First-principles data

We ran r2SCAN+rVV10 on the reaction GaCH3(g) + H* → GaH(CH3)* (insertion in a surface bond) at a surface Ga atom on H-covered GaN(0001) (H on three top atoms in four, 1.05 nm² cell) and found that its R(Ga-Ga) in the transition-state geometry, new bond is 2.66 Å, its R(Ga-H) in the transition-state geometry, new bond is 1.57 Å, its TS bond length of the Ga–H bond that is cleaved is 3.03 Å and its lower bound on ν‡ (imaginary mode, absolute value) is 150 1/cm.